* In2Te (100) (space group Cmcm), 8.7 Å slab: DFT-LDA work function 4.37 eV
* kyanite (Al2SiO5) (space group P-1), Ag substituting for Al (site 4 of 4), 1 in 8: optB86b-vdW (remark: doubtful: the moment doesn't fit the electron count, so bands are partly filled on this k-mesh) net magnetic moment of the simulation cell (spin only) 1.5 μB, maximum atom-resolved spin moment 0.596 μB